HSE06 run on Sn2Pb2SeS3 (space group P4/mmm) (remark: doubtful: it includes the strain energy of another functional's geometry) finished: Pb4SeS3–Sn4SeS3 mixing energy (Pm-3m endmembers as reference) = 13.59 meV per atom
PBE run on Sn3PbSeS3 (space group P4/mmm) (remark: doubtful: the cell and its end members may not have kept one structure) finished: Pb4SeS3–Sn4SeS3 mixing energy (Pm-3m endmembers as reference) = 6.900 meV per atom